Computed values

Within HSE06, a substitutional lithium dopant in carbon (Fd-3m) (in its lowest form at each charge) is found to have a formation energy relative to the unstrained crystal at -1.5% hydrostatic volume strain, charge -1, Fermi energy at the valence band edge of 240 meV, a formation energy relative to the unstrained crystal at +1.5% hydrostatic volume strain, charge -1, Fermi energy at the valence band edge of -242 meV, a change in defect formation energy at -2% biaxial strain in the (001) plane, most favorable orientation, charge state -1, Fermi level at the VBM of 220 meV, a change in defect formation energy at +2% biaxial strain in the (001) plane, most favorable orientation, charge state -1, Fermi level at the VBM of -937 meV, a ΔE_form (-1% strain, uniaxial stress ∥ [110], q = -1, EF at VBM, most stable orientation) of 28 meV and a ΔE_form (+1% strain, uniaxial stress ∥ [110], q = -1, EF at VBM, most stable orientation) of -294 meV.

Within PBEsol, Cd on Nb's site in Nb (Im-3m) (remark: this method makes the host too soft in shear; this method missed its lab check) is found to have a ΔE^f (hydrostatic, ΔV/V0 = -1.5%) of 27 meV, a ΔE^f (hydrostatic, ΔV/V0 = +1.5%) of -30 meV, a formation energy shift under -2% in-plane biaxial strain on (110) of 33 meV, a formation energy shift under +2% in-plane biaxial strain on (110) of 15 meV, a change in defect formation energy at -1% strain under uniaxial stress along [100] of 4 meV and a change in defect formation energy at +1% strain under uniaxial stress along [100] of -7 meV.

Within HSE06, a vacancy of S next to a vacancy of S in zinc-blende ZnS (F-43m) (in its lowest form at each charge) (remark: not checked against measurements) is found to have a formation energy relative to the unstrained crystal at -1.5% hydrostatic volume strain, charge +2, Fermi energy at the valence band edge of 32 meV, a formation energy relative to the unstrained crystal at +1.5% hydrostatic volume strain, charge +2, Fermi energy at the valence band edge of -58 meV, a change in defect formation energy at -2% biaxial strain in the (001) plane, most favorable orientation, charge state +2, Fermi level at the VBM of 55 meV, a change in defect formation energy at +2% biaxial strain in the (001) plane, most favorable orientation, charge state +2, Fermi level at the VBM of 31 meV, a ΔE_form (-1% strain, uniaxial stress ∥ [110], q = +2, EF at VBM, most stable orientation) of 43 meV and a ΔE_form (+1% strain, uniaxial stress ∥ [110], q = +2, EF at VBM, most stable orientation) of 12 meV.

Within HSE06, an interstitial copper atom complexed with a substitutional aluminum dopant in silicon (in its lowest form at each charge) is found to have a hydrostatic strain-induced shift in formation energy for charge state q = 0 at ΔV/V = -1.5% of 96 meV, a hydrostatic strain-induced shift in formation energy for charge state q = 0 at ΔV/V = +1.5% of -94 meV, a ΔEf at -2% biaxial strain in the (001) plane, lowest-energy defect orientation, q = 0 of 154 meV, a ΔEf at +2% biaxial strain in the (001) plane, lowest-energy defect orientation, q = 0 of -165 meV, an E_form(ε = -1%) − E_form(ε = 0), uniaxial σ ∥ [110], q = 0, lowest-energy orientation of 27 meV and an E_form(ε = +1%) − E_form(ε = 0), uniaxial σ ∥ [110], q = 0, lowest-energy orientation of -47 meV.

Phosphorus incorporated on the oxygen sublattice in zinc oxide (in its lowest form at each charge) was studied in HSE06 (remark: not checked against measurements), where its formation energy relative to the unstrained crystal at -1.5% hydrostatic volume strain, charge -1, Fermi energy at the valence band edge equals 188 meV, its formation energy relative to the unstrained crystal at +1.5% hydrostatic volume strain, charge -1, Fermi energy at the valence band edge equals -186 meV, its formation energy at -2% (001) biaxial strain relative to the unstrained crystal, charge state -1, Fermi level at the valence band maximum equals 225 meV, its formation energy at +2% (001) biaxial strain relative to the unstrained crystal, charge state -1, Fermi level at the valence band maximum equals -262 meV, its ΔE_form (-1% strain, uniaxial stress ∥ [100], q = -1, EF at VBM, most stable orientation) equals 15 meV and its ΔE_form (+1% strain, uniaxial stress ∥ [100], q = -1, EF at VBM, most stable orientation) equals -52 meV.

Within HSE06, Na on Ga's site in wurtzite GaN (P63mc) (in its lowest form at each charge) (remark: not checked against measurements) is found to have a formation energy relative to the unstrained crystal at -1.5% hydrostatic volume strain, charge -2, Fermi energy at the valence band edge of 160 meV, a formation energy relative to the unstrained crystal at +1.5% hydrostatic volume strain, charge -2, Fermi energy at the valence band edge of -162 meV, a formation energy at -2% (001) biaxial strain relative to the unstrained crystal, charge state -2, Fermi level at the valence band maximum of 216 meV, a formation energy at +2% (001) biaxial strain relative to the unstrained crystal, charge state -2, Fermi level at the valence band maximum of -565 meV, a ΔE_form (-1% strain, uniaxial stress ∥ [100], q = -2, EF at VBM, most stable orientation) of -35 meV and a ΔE_form (+1% strain, uniaxial stress ∥ [100], q = -2, EF at VBM, most stable orientation) of -120 meV.

Within HSE06, sulfur incorporated on the silicon sublattice in zincblende Si0.5Ge0.5 (an ordered alloy, in its lowest form at each charge) (remark: not checked against measurements) is found to have a formation energy relative to the unstrained crystal at -1.5% hydrostatic volume strain, charge +2, Fermi energy at the valence band edge of 34 meV, a formation energy relative to the unstrained crystal at +1.5% hydrostatic volume strain, charge +2, Fermi energy at the valence band edge of -35 meV, a formation energy at -2% (001) biaxial strain relative to the unstrained crystal, charge state +2, Fermi level at the valence band maximum of 241 meV, a formation energy at +2% (001) biaxial strain relative to the unstrained crystal, charge state +2, Fermi level at the valence band maximum of 272 meV, a formation energy change ΔE_form at the VBM for defect charge +2 (uniaxial stress ∥ [110], -1% strain) of 154 meV and a formation energy change ΔE_form at the VBM for defect charge +2 (uniaxial stress ∥ [110], +1% strain) of 66 meV.

Within HSE06, a zirconium–oxygen divacancy in zircon-type ZrSiO4 (in its lowest form at each charge) (remark: not checked against measurements) is found to have a formation energy relative to the unstrained crystal at -1.5% hydrostatic volume strain, charge -2, Fermi energy at the valence band edge of 187 meV, a formation energy relative to the unstrained crystal at +1.5% hydrostatic volume strain, charge -2, Fermi energy at the valence band edge of -235 meV, a formation energy at -2% (001) biaxial strain relative to the unstrained crystal, charge state -2, Fermi level at the valence band maximum of 57 meV, a formation energy at +2% (001) biaxial strain relative to the unstrained crystal, charge state -2, Fermi level at the valence band maximum of -314 meV, a ΔE_form (-1% strain, uniaxial stress ∥ [100], q = -2, EF at VBM, most stable orientation) of -6 meV and a ΔE_form (+1% strain, uniaxial stress ∥ [100], q = -2, EF at VBM, most stable orientation) of -99 meV.